crystal & space group & theory & magnetization M [μB/atom] \\
\hline
orthorhombic Ti2NiO5 & Cmc21 & r2SCAN+U & 0.0 \\
orthorhombic Hg3Cs2Te4 & Pnma & r2SCAN+rVV10 & 0.0 \\